RPBE + Boltzmann transport predicts that hexagonal TiRuP [No. 189] (remark: the same calculation in r2SCAN missed its lab check; the phonons aren't converged; the lattice has imaginary phonons at 295 K in one or more functionals; the mean free path is too short for Boltzmann transport to be reliable) has a phonon-limited resistivity at 373 K (along a) of 831 μΩ cm, a phonon-limited resistivity at 373 K (along c) of 213 μΩ cm and a phonon-limited resistivity at 373 K (averaged over directions) of 422 μΩ cm.